DFT results

MgCo8Al7 (Pm-3m) by revTPSS → energy of formation -0.49 eV per atom